Calculated properties

GGA-PBEsol predicts that a sheet of TaMoSeTe3 has a theoretical energy gap of 0.00 eV.

PBE+D3(BJ) gives ordered HfS1.2Se0.4Te0.4 (Cm) (+1% uniaxial strain along [100]) an energy difference ΔE with respect to the unstrained lattice of 0.199 meV atom⁻¹ and a uniaxial stress (tension positive) of 0.271 GPa.

GGA-PBE gives marcasite iron ditelluride (Pnnm) (-2% uniaxial strain along [010]) a longest Te bond length in the first coordination shell of 2.566 Å and an average strain perpendicular to the loading direction of 0.325 %.

GW (G0W0@PBE) predicts that GaSc5N6 (P-6m2) has a theoretical energy gap of 2.13 eV.